Computed values

When trigonal LiBiCl6 (P312, No. 149) is calculated with vdW-DF3-opt1, the minimum optical phonon frequency ω_min at the Γ point (imaginary modes negative) is 63.91 cm^-1.

We ran SevenNet-0 (machine-learned potential) on trigonal TaSi5C4Ge2 (P3m1, No. 156) and found that its E_f is 0.10 eV per atom.